- a-SiO2 with a surface OH coverage of 4.1 per nm², MoO2Cl2 adsorbed on a full inhibitor layer of HCOOH (bound by HCOOH + OH* → CHO2* + H2O; 4.1 per nm²), 1.45 nm² supercell: transition-state theory on rev-vdW-DF2//r²SCAN+rVV10 (remark: not checked against measurements; one patch of a glass that a learned potential made; the slab has a lower form; with estimated vibrations) Arrhenius desorption activation energy of the intact molecule at 400 °C 0.60 eV, log10(k_des/s⁻¹) for molecular desorption at 250 °C 10.6, log10(k_des/s⁻¹) for molecular desorption at 400 °C 11.9, log10(k_des/s⁻¹) for molecular desorption at 550 °C 12.7
- amorphous Si3N4 with 4.3×10¹⁴ cm⁻² NH2 and 4.3×10¹⁴ cm⁻² NH, dimethylbis(methylcyclopentadienyl)hafnium adsorbed on a full inhibitor layer of acetylacetone (enol) (bound by Hacac + NH2* → C5H7O2* + NH3; 3.4 per nm²), less one molecule per cell,, 1.16 nm² supercell: transition-state theory on r²SCAN+rVV10 (remark: not checked against measurements; one patch of a glass that a learned potential made; the slab has a lower form; with estimated vibrations) Arrhenius desorption activation energy of the intact molecule at 250 °C 0.79 eV, log10 of the pre-exponential for desorption of the adsorbed molecule without reaction, in s⁻¹, at 250 °C 18.4, log10(k_des/s⁻¹) for molecular desorption at 150 °C 8.9, log10(k_des/s⁻¹) for molecular desorption at 250 °C 10.7, log10(k_des/s⁻¹) for molecular desorption at 350 °C 12.0
- a-Al2O3 with a surface OH coverage of 7.2 per nm², bis(ethylcyclopentadienyl)ruthenium adsorbed, 1.11 nm² supercell: transition-state theory on ωB97M-V//r²SCAN+rVV10 (remark: not checked against measurements; includes a surface proton's move; one patch of a glass that a learned potential made; the slab has a lower form) Arrhenius desorption activation energy of the intact molecule at 250 °C 1.13 eV, log10(k_des/s⁻¹) for molecular desorption at 150 °C 4.3, log10(k_des/s⁻¹) for molecular desorption at 250 °C 6.9, log10(k_des/s⁻¹) for molecular desorption at 350 °C 8.7, log10(k_des/s⁻¹) for molecular desorption at 450 °C 9.9
- bare (110) face of molybdenum, Mo(C6H6)2 adsorbed on a full inhibitor layer of (dimethylamino)trimethylsilane (bound by SiMe3(NMe2) → SiC5H14N* + ½ H2; 2.0 per nm²), less one molecule per cell,, 1.54 nm² supercell: transition-state theory on optB88-vdW//r²SCAN+rVV10 (remark: not checked against measurements; a structure isn't fully relaxed; with estimated vibrations) Arrhenius desorption activation energy of the intact molecule at 250 °C 2.95 eV, log10(k_des/s⁻¹) for molecular desorption at 150 °C -17.4, log10(k_des/s⁻¹) for molecular desorption at 250 °C -10.7, log10(k_des/s⁻¹) for molecular desorption at 350 °C -6.1
- bare (0001) face of ruthenium, MoCl5 adsorbed on a full inhibitor layer of butanethiol (bound by BuSH → C4H9S* + ½ H2; 5.7 per nm²), less one molecule per cell,, 1.57 nm² supercell: transition-state theory on rev-vdW-DF2//r²SCAN+rVV10 (remark: not checked against measurements; it binds more strongly between the inhibitors; the adsorbed precursor is ionized, so this holds only at about one per cell; with estimated vibrations) Arrhenius desorption activation energy of the intact molecule at 400 °C 1.51 eV, log10(k_des/s⁻¹) for molecular desorption at 250 °C 2.2, log10(k_des/s⁻¹) for molecular desorption at 400 °C 5.5, log10(k_des/s⁻¹) for molecular desorption at 550 °C 7.6
- bare (110) face of tungsten, (cyclopentadienyl)tris(dimethylamido)hafnium adsorbed on a full inhibitor layer of butyl(dimethylamino)dimethylsilane (bound by SiMe2(nBu)(NMe2) → SiC8H20N* + ½ H2; 2.0 per nm²), less one molecule per cell,, 1.48 nm² supercell: transition-state theory on optB88-vdW//r²SCAN+rVV10 (remark: not checked against measurements; it binds more strongly between the inhibitors; rates may be too high at low temperature; with estimated vibrations) Arrhenius desorption activation energy of the intact molecule at 250 °C 1.06 eV, log10(k_des/s⁻¹) for molecular desorption at 150 °C 6.4, log10(k_des/s⁻¹) for molecular desorption at 250 °C 8.9, log10(k_des/s⁻¹) for molecular desorption at 350 °C 10.5
- amorphous TiO2 with 4.1 OH per nm², tricarbonyl(trimethylenemethane)ruthenium adsorbed on a full inhibitor layer of pyridine (bound by pyridine + H* → C5H6N*; 1.4 per nm²), 1.46 nm² cell: transition-state theory on r²SCAN+rVV10 (remark: not checked against measurements; one patch of a glass that a learned potential made; the reference layer relaxed to a lower form; with estimated vibrations) Arrhenius desorption activation energy of the intact molecule at 250 °C 0.63 eV, log10 of the pre-exponential for desorption of the adsorbed molecule without reaction, in s⁻¹, at 250 °C 17.6, log10(k_des/s⁻¹) for molecular desorption at 150 °C 10.0, log10(k_des/s⁻¹) for molecular desorption at 250 °C 11.5, log10(k_des/s⁻¹) for molecular desorption at 350 °C 12.4
- a-HfO2 with a surface OH coverage of 6.7 per nm², tetrakis(ethylmethylamido)hafnium adsorbed on a full inhibitor layer of trimethoxy(propyl)silane (bound by Si(nPr)(OMe)3 + H* → SiC5H13O2* + CH4O; 2.5 per nm²), less one molecule per cell,, 1.19 nm² supercell: transition-state theory on r²SCAN+rVV10 (remark: not checked against measurements; crowded by its periodic images; one patch of a glass that a learned potential made; with estimated vibrations) Arrhenius desorption activation energy of the intact molecule at 250 °C 0.87 eV, log10 of the pre-exponential for desorption of the adsorbed molecule without reaction, in s⁻¹, at 250 °C 20.4, log10(k_des/s⁻¹) for molecular desorption at 150 °C 10.0, log10(k_des/s⁻¹) for molecular desorption at 250 °C 12.0
- bare (111) face of copper, trihydrido(trimethylamine)aluminium adsorbed, 0.88 nm² supercell: transition-state theory on rev-vdW-DF2//r²SCAN+rVV10 (remark: this method missed its lab check on desorption) Arrhenius desorption activation energy of the intact molecule at 250 °C 1.40 eV, log10(k_des/s⁻¹) for molecular desorption at 150 °C 0.4, log10(k_des/s⁻¹) for molecular desorption at 250 °C 3.6, log10(k_des/s⁻¹) for molecular desorption at 350 °C 5.7, log10(k_des/s⁻¹) for molecular desorption at 450 °C 7.2
- bare TiN(100), MoO2Cl2 adsorbed on a full inhibitor layer of acetic acid (bound by AcOH → C2H3O2* + ½ H2; 5.6 per nm²), 1.78 nm² cell: transition-state theory on rev-vdW-DF2//r²SCAN+rVV10 (remark: not checked against measurements; the adsorbed precursor is ionized, so this holds only at about one per cell; with estimated vibrations) Arrhenius desorption activation energy of the intact molecule at 400 °C 0.46 eV, log10(k_des/s⁻¹) for molecular desorption at 250 °C 12.0, log10(k_des/s⁻¹) for molecular desorption at 400 °C 13.0
- a-Ta2O5 with a surface OH coverage of 4.7 per nm², H2O adsorbed on a full inhibitor layer of butanethiol (bound by BuSH + OH* → C4H9S* + H2O; 3.1 per nm²), 1.27 nm² supercell: transition-state theory on rev-vdW-DF2//r²SCAN+rVV10 (remark: r2SCAN+rVV10 missed its lab check on layers' densities and losses; one patch of a glass that a learned potential made; the slab has a lower form) Arrhenius desorption activation energy of the intact molecule at 250 °C 0.69 eV, log10(k_des/s⁻¹) for molecular desorption at 150 °C 8.5, log10(k_des/s⁻¹) for molecular desorption at 250 °C 10.1, log10(k_des/s⁻¹) for molecular desorption at 350 °C 11.1, log10(k_des/s⁻¹) for molecular desorption at 450 °C 11.9